DFT results

Within HSE06, the C interstitial near the SiO$_2$/Si(001) interface (model 2) (1.3 Å into the Si from interface 1, bonded to 3 Si at charge +1, bonded to 3 Si at charge -2) (remark: one site in one model; one charge is only metastable; its rebonding leaves an atom further out short of a bond; this method missed its lab check) is found to have a transition level above valence band of Si (-1/-2) of 1.46 eV, a transition level below conduction band of Si (-1/-2) of -0.33 eV, a transition level above valence band of amorphous SiO2 (-1/-2) of 5.22 eV and a transition level below conduction band of amorphous SiO2 (-1/-2) of 2.25 eV.